First-principles data

## non-crystalline Ta2O5 with 4.7 surface OH groups per square nanometer, reaction O-H* + Ru(EtCp)(dmpd) → O-Ru(EtCp)* + Hdmpd (Ru(EtCp)(dmpd) = (2,4-dimethylpentadienyl)(ethylcyclopentadienyl)ruthenium), 1.27 nm² cell, gas at 10 Pa
transition-state theory on rev-vdW-DF2//r2SCAN+rVV10 results
remark: this method missed its lab check on sticking probabilities; a lower path may exist; one patch of a glass that a learned potential made; the saddle may be that of another motion; the slab has a lower form; with estimated vibrations
Arrhenius activation energy of the reaction from the adsorbed state (250 °C): 0.71 eV
log10 of the rate constant of the reaction from the adsorbed state in s⁻¹ (250 °C): 6.0
log10 of the reverse rate constant in s⁻¹ (250 °C): 10.6
log10 of the forward rate per site in s⁻¹, ignoring the reverse reaction (250 °C): 2.0

## gas-phase reaction LiCp → Li + Cp
PBE0-D3(BJ) results
remark: not checked against measurements
bond dissociation enthalpy at 298 K: 348.1 kJ/mol
reaction entropy at 298 K and 1 bar: 152 J/(mol K)

## solution-phase reaction HCl + Ge(OH)4 → H2O + GeCl(OH)3 (solvent: water), undissociated molecules at 1 mol/L in pure water, no explicit solvent
ωB97M-V/SMD//B3LYP-D4 results
remark: checked against only a few measurements
Gibbs energy of reaction at 25 °C: -26.3 kJ/mol
electronic energy of reaction: -39.6 kJ/mol

## hydroxylated α-cristobalite SiO2(101) (4.9 OH/nm², single silanols), etch step (*O)3Si(NH2) + HF(g) + H2O(g) → (*O)2SiF(NH2) + *OH + H2O(g) (HF breaking the Si-O back bond, with H2O as the proton's relay), 1.63 nm² cell
RPBE//r2SCAN+rVV10 results
remark: not checked against measurements; a better way to the gas may need less
desorption energy of the gaseous product: 0.23 eV